Simulation summary

hydrogen-passivated silicon (110) surface outside the reaction site, reaction C2H2(g) → C2H2* (addition to dangling bonds; one C atom bonds to each site) at two top atoms that face each other across a trough (bare Ge and bare Ge), in-plane supercell area 1.25 nm² / HSE06-D3(BJ)//r²SCAN+rVV10 (remark: r2SCAN+rVV10 missed its lab check on barriers; a lower path may exist) / activation energy with respect to the adsorbed reactant 0.11 eV / transition state energy with respect to the isolated reactants -0.10 eV / activation energy of the reverse reaction 2.26 eV / max(Ej − Ei) over all states i and later states j of the reaction path 0.11 eV
HfZrO4 (Pc), F on O's site next to N on O's site, polar orthorhombic phase, Hf and Zr in alternate (001) planes, charge +1, spin 1/2, on the O site with 1 Hf and 2 Zr at a mean 2.11 Å and the O site with 2 Hf and 1 Zr at a mean 2.11 Å, about C1 symmetry, nucleus: N with 2 Hf at 2.11 to 2.17 Å and 1 Zr at 2.22 Å, part of the defect and with the most spin / DFT-HSE06 (remark: this charge is never the stable one) / isotropic part of the nitrogen-14 hyperfine tensor 19.4 MHz / dipolar hyperfine coupling T of ¹⁴N (A∥ = A_iso + 2T) 37.2 MHz / ¹⁴N nuclear quadrupole coupling constant 5.90 MHz / η 0.17 / net spin within the atom's Voronoi cell 0.845 electrons / PAW-sphere s spin population of the atom 0.017 electrons
alpha-quartz germanium oxide (#152), Ge-site Ti, net magnetization 1 μB (q = +1), 0 μB (q = 0) / DFT-HSE06 (remark: the same atoms are lower as another defect; such barriers missed their lab check, and real ones can be far lower) / classical barrier to electron trapping by the defect in charge state +1, from configuration-coordinate curves 2.41 eV
SiO2(101) (α-cristobalite, 4.9 single silanols/nm²), band of the bend of OH bonded to Si (mixed with the Si-O stretch of OH bonded to Si; motion of the slab's own bonds; the higher in wavenumber of 2 such; 2 modes per cell) at the reacting site after the step O-SiMe3* + AlCl3 → O-AlCl2* + SiMe3Cl (earlier: SiMe3(NMe2) binds at O-H and loses NMe2 as HNMe2), 1.6 nm² per periodic cell / DFT-PBEsol (remark: such values missed their lab check in r2SCAN+rVV10; the product may have lower forms) / intensity-weighted band center in the harmonic approximation 978 cm^-1
S/Cu(111) at a coverage of 18.2 atoms/nm², recoil ejection of S from the surface, outermost S atom with 3 S-Cu bonds to the surface, recoil along the outward surface normal, 0.66 nm² cell, 0 K / PBEsol on r²SCAN geometries (remark: the same calculation in r2SCAN missed its lab check on differences between elements' cohesive energies) / vertical dissociation energy for removing a neutral sulfur atom at fixed geometry 5.10 eV
SnF4 (001), reaction Sn(tfac)2* + F* + Htfac(g) → Sn(tfac)3* + HF(g) (tfac = trifluoroacetylacetonate) at a top Sn atom (originally bonded to 6 F), 1.65 nm² slab cell / rev-vdW-DF2//r²SCAN+rVV10 (remark: not checked against measurements; a state may be metastable; crowded by its periodic images) / reaction energy for uptake of the ligand 0.82 eV
gas-phase ligand exchange SiH2Cl2 + Si(CH3)3[N(CH3)2] ⟶ SiHCl2N(CH3)2 + SiH(CH3)3 / r²SCAN-D4//ωB97X-D3(BJ) (remark: not checked against measurements) / ΔrH(298 K) -21.5 kJ/mol
O vacancy next to 2 substitutional N on 2 neighboring O sites, near the interface of amorphous Al2O3 on amorphous In3GaZn2O8, at a depth of 0.4 Å in amorphous In3GaZn2O8 from interface 1 / HISS (remark: one site in one model; shallow levels aren't counted; involves a charge at which two N have bonded as N2 or its anion; includes a wider rearrangement of the stack) / stable defect charge at EF − EV = 0, with EV that of a-In3GaZn2O8 6 e
Cu2O (Pn-3m), Zn on Cu's site next to a vacancy of O, in its lowest form at each charge / DFT-HSE06 (remark: the supercell may bias an open shell's anisotropy; not checked against measurements) / (0/-1) charge transition level above the VBM at -1.5% hydrostatic volume change 1.897 eV / (0/-1) charge transition level above the VBM at +1.5% hydrostatic volume change 1.845 eV / defect level (0/-1) above Ev with -2% biaxial strain in the (001) plane, in the energetically preferred orientation 1.815 eV / defect level (0/-1) above Ev with +2% biaxial strain in the (001) plane, in the energetically preferred orientation 1.747 eV / Fermi level above EV at which the stable charge state changes between 0 and -1, for the lowest-energy defect orientation at -1% strain under uniaxial stress along [110] 1.845 eV / Fermi level above EV at which the stable charge state changes between 0 and -1, for the lowest-energy defect orientation at +1% strain under uniaxial stress along [110] 1.842 eV
amorphous In-Ga-Zn-O (In:Ga:Zn = 1:3:6), O atom (bonded to 3 Zn; 3.19 Å from the defect) at an O vacancy holding one H (charge -1; as H on metal; the missing O was bonded to 1 Ga and 3 Zn; nearest metals Zn at 1.9 Å, Zn at 2.0 Å, Ga at 2.1 Å, Zn at 2.7 Å and Ga at 2.8 Å) / HSE06 on r²SCAN geometries (remark: such values missed their lab check; a learned potential made the glass; metals trap two of the electrons, and in HSE06 such forms are almost never as stable as charge +1) / nuclear quadrupole coupling constant C_Q of ¹⁷O 3.61 MHz
bare Ru(0001), band of the symmetric C-H stretch of CH3 bonded to three Ru (one mode per cell) at the reacting site after the step NMe2* → NMe* + CH3* (earlier: NMe2 is adsorbed alone), 1.0 nm² cell / DFT-PBEsol (remark: the product may have lower forms) / average bond length for the stretching mode 1.134 Å
α-Al2O3 (R-3c), Au on Al's site, charge -1, spin 1/2, about C1 symmetry, nucleus: O with 3 Al at 1.77 to 1.88 Å and 1 Au at 2.15 Å, 2.15 Å from the atom with the most spin / DFT-HSE06 / ¹⁷O isotropic hyperfine coupling constant 6.54 MHz / ¹⁷O anisotropic HFCC A_aniso (A∥ = A_iso + 2A_aniso) 1.05 MHz / oxygen-17 quadrupole coupling constant (QCC) 2.03 MHz / η 0.72 / net spin within the atom's Voronoi cell -0.006 electrons / PAW-sphere s spin population of the atom -0.001 electrons
cubic scandium(III) oxide, complex of O-site N and Sc-site Zr, ground-state configuration in each charge state / DFT-r2SCAN (remark: not checked against measurements) / relaxation volume in charge state 0 3.8 Å3 / minimum dE_f/dε over defect orientations for biaxial tensile strain in the (001) plane, charge state 0 -51 meV/% / (dE_f/dε_∥)_max over orientations, (001) biaxial strain, tension positive, q = 0 -42 meV/% / rate of change of the formation energy with uniaxial-stress tensile strain along [110], q = 0, lowest value over orientations -30 meV/% / maximum ∂E_form/∂ε over orientations, uniaxial tension along [110] with lateral relaxation, charge state 0 -8 meV/%
pristine GaN(10-10), surface Ga atom (bonded to 3 N, and to N of the adsorbate; 0.1 Å below the adsorbate-free surface's top heavy atom) beside intact adsorbed HNMe2, at a coverage of 1.01/nm² / r²SCAN+rVV10 / minimum Ga–N bond length 1.85 Å / maximum bond distance r_max(Ga–N) 1.95 Å / Ga–N bond length to the adsorbate 2.05 Å
octafluorocyclobutane adsorbed on Si(100)-(2×1), with one NH2 and one H on each dimer, and every NH2 on the same side of the row, adsorbed as the whole molecule, 0.85 per square nanometre / ωB97M-V//r²SCAN+rVV10 (remark: not checked against measurements) / E_slab+ads − E_slab − E_ads,free -0.36 eV
wurtzite GaN with Gd on 33.3% of the cation sites, (0001) film at -2% biaxial strain, one quasi-random Ga32Gd16N48 cell, uniform polarization reversal through the layered hexagonal structure / HSE06 on r²SCAN+rVV10 geometries (remark: not checked against measurements) / transition-state energy for polarization switching, relative to the initial polar state 399.4 meV per formula unit
AlOs (#221), Mo diffusion by exchange with a vacancy, substitutional on the Al site, paired with V_Al / DFT-r2SCAN / net Bader charge of the Mo atom in the transition state 0.93 e / magnetic moment of Mo at the transition state 0 Bohr magnetons / relaxation volume at the saddle point 4.3 Å3 / shortest Mo-Os interatomic distance at the saddle point 2.38 Å
O vacancy near the SiO2 interface on the polar faces of 4H-SiC (model 3), 1.9 Å into the amorphous SiO2 from interface 1, the Si face, (0001), of 4H-SiC against SiO2, total charge 0, reaction: Si-Si + H2 → Si-H + H-Si / RPBE (remark: one path at one site in one model; the reactants have a lower arrangement; not checked against measurements) / forward barrier height 1.75 eV / ΔE_rxn -0.53 eV
Ru(CO)5 on CH3CH(CH2)CH3-covered, Al-terminated RuAl(100) (CH3CH(CH2)CH3 coverage 3.1 nm⁻²), slab cell with a surface area of 1.61 nm² / rev-vdW-DF2 (remark: this method missed its lab check on clean surfaces) / chemisorption or physisorption energy (negative if bound) -1.71 eV / change in adsorption energy relative to the clean surface (positive = weaker binding) 0.47 eV
amorphous In-Ga oxide (In:Ga = 1:5), O atom (bonded to 1 In and 2 Ga; 3.63 Å from the defect) (the higher in coupling of 2 such) at an O vacancy (charge 0; the missing O was bonded to 3 Ga; nearest metals Ga at 1.4 Å, Ga at 1.6 Å, Ga at 2.8 Å, Ga at 3.2 Å and Ga at 3.4 Å) / DFT-r2SCAN (remark: such values missed their lab check; a learned potential made the glass) / nuclear quadrupole coupling constant C_Q of ¹⁷O 5.27 MHz / quadrupole asymmetry parameter η 0.44
molybdenum monophosphide (MoP) (#187), Re solute, chemical-potential range limited by precipitation of the pure elements or by vacancies forming spontaneously, without other compounds as competing phases / DFT-r2SCAN (remark: this method missed its lab check) / activation energy for Mo-vacancy-mediated diffusion at equilibrium under Mo-rich conditions, referenced to the most stable site 6.27 eV / equilibrium activation energy for diffusion by the Mo vacancy mechanism, relative to its most stable site (P-rich limit) 4.86 eV
aqueous-phase silicon–nitrogen bond scission by two HF in silicon nitride modeled as the Si(OH)2F-NHSiH3 cluster, explicit solvation by 3 extra waters, 1 molar etchant in preassociated form, associative channel / B3LYP-D4/C-PCM (remark: this method missed its lab check; ωB97M-V's Si-N barriers are far below those from measured etch rates) / increase in Gibbs energy at 25 °C across the pair of points setting the barrier in ωB97M-V 46.5 kJ/mol
amorphous In-Ga-Zn-O (In:Ga:Zn = 1:4:1), O atom (bonded to 1 In and 2 Ga at 1.86 to 2.12 Å), sample 8, generated by quenching, no defect introduced / LAK on r²SCAN geometries (remark: such values missed their lab check; a learned potential made the glass) / nuclear quadrupole coupling constant C_Q of ¹⁷O 5.95 MHz
reaction 13/5 Ti5Si3(s) + SiHCl3(g) → 11/5 Ti5Si4(s) + 3/2 TiCl2(s) + 1/2 TiH2(s) / RPBE//rev-vdW-DF2 (remark: not checked against measurements) / ΔE_elec of reaction -1.54 eV / reaction free energy at 200 °C with each gas at 1 bar -0.33 eV / reaction free energy at 300 °C with each gas at 1 bar -0.09 eV / reaction free energy at 400 °C with each gas at 1 bar 0.15 eV